First-principles data

Task: estimate the SevenNet-l3i5 (machine-learned potential) result for niobium mononitride (No. 186).
Answer: energy per atom referenced to the P63/mmc structure 337.8 meV atom⁻¹